Calculated properties

Li₂FeO₃ (C2/m, monoclinic) / r²SCAN+U / calculated direct gap E_g^dir 1.15 eV
VAl₁₄(110) (P4₂/mnm, tetragonal) / r2SCAN meta-GGA / surface energy 1.0 J/m^2
TiNb₂MoO₁₀ (P2₁, monoclinic) / HSE06 hybrid DFT / calculated electronic band gap 2.7 eV
Y₄TaN₅ (I4, tetragonal) / r2SCAN meta-GGA / ρ_calc 7.36 g/cm³ / energy relative to the most stable decomposition products 63 meV atom⁻¹ / cohesive energy 6.61 eV/atom / electronic DOS g(E_F) 0.22 per eV per atom